Relaxed structures from a DFT study of Sb on Y's site in Y2O3 (Ia-3)

They can include metastable forms and reference structures, such as a clean host or a free molecule. Learned potentials proposed many of the starting structures, and made any amorphous part.

A periodic cell (O96SbY63, charge -2), relaxed in DD-r2SCAN (26.7% exact exchange):
160
Lattice="0 -10.5661 -10.5661 10.5661 0 10.5661 -10.5661 -10.5661 0" pbc="T T T"
O -1.635 -11.843 -9.413
O -4.139 -14.239 -9.292
O -6.547 -16.971 -8.973
Y -7.898 -18.556 -7.96
Y -4.94 -15.857 -7.912
Y -2.648 -13.212 -7.919
Y -0.374 -10.564 -7.925
O -6.551 -14.693 -6.88
O -4.02 -11.72 -6.893
O 1.228 -9.425 -6.909
O -4.096 -17.43 -6.529
O -9.004 -17.096 -6.456
O -1.167 -12.171 -6.546
O -6.677 -19.212 -6.351
O -3.681 -14.577 -6.426
O -1.624 -9.291 -6.438
Y -5.289 -13.209 -5.629
Y 0.015 -7.926 -5.639
Y -2.636 -16.185 -5.264
Y -7.929 -15.525 -5.288
Y -2.645 -10.91 -5.285
Y 2.689 -10.204 -5.337
Y -5.303 -18.471 -4.926
Y 0.014 -13.191 -4.931
O -3.666 -19.864 -4.113
O -6.89 -17.08 -4.074
O -1.574 -14.586 -4.133
O 1.558 -11.809 -4.078
O -3.679 -9.292 -4.13
O -1.146 -17.458 -4.006
O -6.44 -14.237 -4.024
O -4.126 -12.172 -4.044
O 1.152 -8.947 -4.014
O -1.16 -6.882 -4.019
O -3.998 -16.981 -3.657
O -9.302 -14.697 -3.688
O 1.28 -14.683 -3.666
O -1.276 -11.712 -3.69
O 4.028 -9.412 -3.633
Y -2.635 -13.217 -2.662
Y 2.648 -13.181 -2.662
Y -2.644 -18.487 -2.638
Y -0.328 -15.851 -2.642
Y -5.631 -15.831 -2.622
Y -7.909 -13.211 -2.628
Y -4.925 -10.571 -2.647
Y 0.343 -10.556 -2.646
Y 5.632 -10.562 -2.643
Y -2.638 -7.931 -2.635
Y 2.642 -7.923 -2.642
Y -0.344 -5.286 -2.643
O -1.284 -19.99 -1.611
O 1.276 -17.019 -1.613
O -3.996 -14.688 -1.604
O -6.534 -11.707 -1.63
O 4.025 -11.721 -1.594
O -1.278 -9.408 -1.593
O 1.261 -6.432 -1.59
O -1.138 -14.255 -1.277
O -9.424 -12.185 -1.275
O 1.171 -12.164 -1.26
O -3.614 -11.823 -1.264
O -4.131 -8.965 -1.259
O 6.438 -8.963 -1.261
O 4.126 -6.887 -1.253
O -1.161 -3.684 -1.269
O -1.588 -17.125 -1.161
O -6.885 -14.597 -1.186
O 3.674 -14.572 -1.153
O 6.886 -11.84 -1.154
O -1.609 -6.547 -1.155
O 1.6 -9.297 -1.147
Y 0.005 -18.503 -0.349
Y -5.236 -13.154 -0.31
Y 5.277 -13.21 -0.344
Y -0.007 -7.932 -0.341
Y 2.637 -16.195 0.002
Y -2.635 -15.518 -0.009
Y -7.929 -10.941 0.026
Y 2.644 -10.911 -0.003
Y -2.68 -10.264 0.025
Y 7.917 -10.224 -0.002
Y 2.641 -5.6 0.008
Y -2.646 -4.93 0.004
Y 0.019 -13.212 0.335
Y -5.301 -7.895 0.333
Y 5.276 -7.923 0.343
Y -0.002 -2.646 0.354
O -6.971 -9.171 0.909
O -6.757 -12.526 1.079
O -1.527 -11.827 1.136
O 6.889 -6.573 1.144
O 1.127 -17.427 1.246
O 1.614 -14.578 1.159
O -4.114 -14.32 1.248
O 3.681 -9.304 1.158
O -3.663 -6.511 1.176
O 1.536 -4.047 1.17
O 4.132 -12.168 1.268
O -1.143 -8.962 1.28
O 9.394 -8.964 1.258
O 1.157 -6.904 1.273
O -1.265 -14.684 1.584
O 1.292 -11.719 1.61
O 6.544 -9.416 1.604
O -3.946 -9.262 1.635
O 4.012 -6.448 1.6
O -1.289 -4.135 1.612
O 1.199 -1.149 1.617
Sb -5.096 -10.901 2.188
Y 0.342 -15.855 2.636
Y -2.674 -13.177 2.568
Y 2.645 -13.213 2.643
Y -0.329 -10.565 2.641
Y 4.937 -10.567 2.64
Y 2.643 -7.923 2.638
Y 7.918 -7.922 2.639
Y 0.344 -5.287 2.644
Y 5.62 -5.279 2.639
Y -2.599 -7.867 2.662
Y 2.597 -2.613 2.703
O -3.96 -11.735 3.746
O 1.279 -9.413 3.686
O -1.246 -6.422 3.718
O 9.283 -6.436 3.671
O 4.007 -4.173 3.691
O 1.161 -14.237 4.012
O -1.151 -12.16 4.006
O 4.133 -8.966 4.015
O 6.434 -6.889 4.014
O 1.105 -3.733 4.044
O 3.681 -11.831 4.124
O -1.583 -9.289 4.138
O 1.616 -6.566 4.131
O 6.886 -4.013 4.101
O 3.512 -1.477 4.38
Y 0.018 -7.924 4.952
Y 5.244 -2.643 4.962
Y -2.621 -10.897 5.307
Y 2.647 -10.224 5.286
Y 7.92 -5.619 5.269
Y 2.64 -4.943 5.287
Y 0.001 -13.211 5.617
Y 5.282 -7.92 5.629
O 1.602 -11.836 6.432
O 3.674 -6.563 6.444
O 8.961 -4.017 6.437
O 1.168 -8.969 6.547
O 4.138 -3.707 6.571
O 6.444 -1.604 6.561
O -1.266 -11.735 6.887
O 4.023 -9.409 6.875
O 6.55 -6.436 6.882
Y 0.347 -10.576 7.927
Y 2.653 -7.95 7.948
Y 4.937 -5.283 7.926
Y 7.923 -2.645 7.924
O 6.547 -4.126 8.967
O 4.133 -6.859 9.285
O 1.553 -9.322 9.373
